With rev-vdW-DF2//r2SCAN+rVV10, we obtain for pyrrole adsorbed on amorphous SiO2 film surface with an areal OH density of 4.1/nm² (1.45 nm² of surface per supercell) (remark: not checked against measurements; one patch of a glass that a learned potential made; the reference surface relaxed to a lower form; the slab has a lower form) a molecular adsorption energy (negative if bound) of -0.86 eV.